Simulation summary

Compound	Symmetry	System	Functional	Result
RbAuSe	Cmcm	+2% biaxial strain in the (001) plane, other dimensions held	DFT-PBEsol	E(ε) − E(0) 2.401 meV atom⁻¹; mean in-plane stress (negative in compression) 0.594 GPa
hexagonal tungsten trioxide	P6/mmm	[1-100]–[0001] shear strain: +2.25%	AM05	E(ε) − E(0) 1.423 meV atom⁻¹; σ_shear 1.344 GPa
tantalum phosphide	I4_1md	-0.8% axial strain in the [110] direction	DFT-HSE06	E(ε) − E(0) 1.439 meV atom⁻¹; σ_uniaxial (tensile > 0) -3.698 GPa
Co2Pt2Ni3Al7	P4/mmm	ε_biax = +2% in the (001) plane, all other strains zero	SevenNet-0 (machine-learned potential)	E(ε) − E(0) 9.901 meV atom⁻¹; mean in-plane stress (negative in compression) 5.826 GPa
Zr4ZnC2Bi	P-6m2	(10-10) in-plane biaxial strain of +2%	MACE-MPA-0 (machine-learned potential)	E(ε) − E(0) 8.146 meV atom⁻¹; mean in-plane stress (negative in compression) 3.561 GPa
open-framework silicon (Si24)	-	[010]–[100] shear strain: +3.38%	PET-OMat-S (machine-learned potential)	E(ε) − E(0) 3.579 meV atom⁻¹; σ_shear 1.550 GPa
C10H7N3	P-1	+2.4% biaxial strain in the (010) plane, other dimensions held	r²SCAN+D3(BJ)	E(ε) − E(0) 0.979 meV atom⁻¹; mean in-plane stress (negative in compression) 0.553 GPa
V2Ru3Ir3	R-3m	[0001]–[11-20] shear strain: +1.8%	MACE-MPA-0 (machine-learned potential)	E(ε) − E(0) 2.344 meV atom⁻¹; σ_shear 2.970 GPa
Ba2HfOS3	Immm	(001) in-plane biaxial strain of +0.5%	DFT-r2SCAN	E(ε) − E(0) 0.641 meV atom⁻¹; mean in-plane stress (negative in compression) 0.976 GPa
Sr2Pt4AgSb3	P-4m2	-1.5% uniaxial strain along [001]	DFT-r2SCAN	E(ε) − E(0) 0.822 meV atom⁻¹; σ_uniaxial (tensile > 0) -0.940 GPa
In5AlGa2PAs7	Pm	(100) in-plane biaxial strain of -1.5%	PET-MAD-S 1.6 (machine-learned potential)	E(ε) − E(0) 4.317 meV atom⁻¹; mean in-plane stress (negative in compression) -1.824 GPa
CdZn4Se3Te2	Cm	(001) in-plane biaxial strain of +1.6%	Stillinger-Weber (force field)	E(ε) − E(0) 4.318 meV atom⁻¹; mean in-plane stress (negative in compression) 1.603 GPa
Rb2GeBr2I2	I4/mmm	(001) in-plane biaxial strain of +1%	PET-OMat-S (machine-learned potential)	E(ε) − E(0) 0.916 meV atom⁻¹; mean in-plane stress (negative in compression) 0.344 GPa
In4BAs3Sb2	Cm	(001) in-plane biaxial strain of -1%	DFT-r2SCAN	E(ε) − E(0) 1.887 meV atom⁻¹; mean in-plane stress (negative in compression) -1.066 GPa
CrCo2	Cmcm	(001) in-plane biaxial strain of +2%	PET-OMat-S (machine-learned potential)	E(ε) − E(0) 11.50 meV atom⁻¹; mean in-plane stress (negative in compression) 8.388 GPa
Nb7Sn	I4/mmm	(110) in-plane biaxial strain of +1.2%	MACE-MPA-0 (machine-learned potential)	E(ε) − E(0) 3.688 meV atom⁻¹; mean in-plane stress (negative in compression) 2.612 GPa